First-principles data

formula & symmetry & system & theory & remark & result \\
\hline
CsKGeCl₆ & F4̄3m & - & GGA-PBEsol & - & formation energy -1.48 eV per atom \\
ScPtNiZn & F222 & - & r²SCAN & - & volume 14.6 Å³ per atom \\
Zr₂HfNbSe₈ & C2/m & +1% biaxial strain in the (100) plane & r²SCAN+rVV10 & - & lattice constant a 12.44 Å; lattice constant b 7.475 Å; lattice constant c 8.997 Å; density 6.050 g/cm³; mean distance to the nearest neighbour 2.643 Å; shortest distance from Nb to its first shell of neighbours 2.623 Å \\
ZrTe₂Se & P2₁/m & - & r²SCAN+D3(BJ)-ATM & - & volume 27.8 Å³ per atom \\
NaSnBr₃ & Cmc2₁ & +0.5% biaxial strain in the (010) plane & r²SCAN+rVV10 & - & computed band gap 2.56 eV \\
CaMn₂As₂ & P3̄m1 & +3% biaxial strain in the (0001) plane & SevenNet-l3i5 (machine-learned potential) & not the ground state & volume 20.1 Å³ per atom \\
HfSnS3Te & P3m1 & on the lattice of TiSnS3Te & SCAN+rVV10 & - & density of states within about 0.2 eV of the Fermi level 0.372 states/eV per atom \\
Si2Te3S & C2 & - & r²SCAN & - & volume 31.7 Å³ per atom \\